| compound | symmetry | functional | maximum local spin moment [μB] |
|---|---|---|---|
| monoclinic Mn<sub>2</sub>Rb<sub>4</sub>Cs<sub>2</sub>O<sub>5</sub> | C2/m | PBE+U | 4.420 |